{"formula": "Cs2LiCoCl6", "sg": "R-3m", "xc": "r2SCAN+rVV10", "calculated band gap [eV]": 1.85}
{"formula": "Mn2CrO6", "sg": "P42/mnm", "xc": "GGA-PBE", "B_0 [GPa]": 227}
{"formula": "KNaCr2F6", "sg": "P21", "xc": "GGA-PBE", "calculated density [g cm⁻³]": 3.13, "ΔE vs. competing phases [meV per atom]": 144, "E_coh [eV per atom]": 4.16}
{"formula": "CuSbS2", "sg": "C2/c", "case": "nonmagnetic calculation", "xc": "r²SCAN", "modulus of elasticity in shear [GPa]": 18, "Young's modulus E [GPa]": 45}
{"formula": "KLaF4", "sg": "I41/amd", "xc": "r2SCAN+rVV10", "formation energy [eV per atom]": -4.03}
{"formula": "SmBiO", "sg": "P4/nmm", "case": "U: 5, valence: 3", "xc": "r2SCAN+U, with Sm³⁺ and U = 5 eV", "uppermost filled 4f level position calculated with r2SCAN + Hubbard U [eV]": -4.8, "lowest-lying empty 4f level position calculated with r2SCAN + Hubbard U [eV]": 0.1}
{"formula": "LuHfSbO6", "sg": "P2", "xc": "r2SCANh", "magnetic moment per atom [μB/atom]": 0.00}
{"formula": "TlAuI2", "sg": "I41/amd", "xc": "HSE", "calculated smallest valence-to-conduction band separation at the same k-point [eV]": 2.85}